Crystal; Space group; Theory; Remark; ω_max(Γ) [1/cm]
ScTaGa2As2; F222; SevenNet-0 (machine-learned potential); without LO-TO splitting; 264